Simulation summary

With Stillinger-Weber (force field), we obtain for ordered Cd0.25Zn0.75Te (R3m) an average volume per atom of 29.7 Å^3/atom.
Calculations on CaGa3La2 (P4/mmm) ([001] axis strained uniaxially by +2.4%) with HSE06 hybrid DFT yield an average volume per atom of 26.3 Å^3/atom.
With PET-MAD-S 1.6 (machine-learned potential), we obtain for Cl6In2NaY (R3) an elastic modulus C44 of 9.92 GPa, a VRH Poisson's ratio of 0.310, a longitudinal sound velocity vl (polycrystalline) of 2.971 km/s, a S-wave velocity of the polycrystalline material of 1.558 km/s and an elastic-constant Debye temperature TD of 167.2 K.
With Stillinger-Weber (force field), we obtain for Zn2STe (R3m) (remark: without LO-TO splitting) a highest phonon wavenumber at q = 0 (without LO–TO splitting) of 438 1/cm.
Calculations on Mn3Nb2V (P4/mmm) with HSE06 hybrid DFT yield a lowest optical phonon frequency at Γ (imaginary shown as negative) of 119.6 1/cm.
Calculations on Al4Co4GeSi (C2/m) with HSE12 yield an electronic density of states near the Fermi level (within about 0.4 eV) of 0.381 states/eV per atom.
With SevenNet-0 (machine-learned potential), we obtain for Cu2NbS4Tl (Ama2) an average volume per atom of 25.5 Å^3/atom.
With DFT (PBEsol), we obtain for GeS2 (I-42d) (at 6 GPa) a lowest optical phonon frequency at Γ (imaginary shown as negative) of 103.2 1/cm and a κL (⊥ c, 300 K) of 3.996 W/(m·K).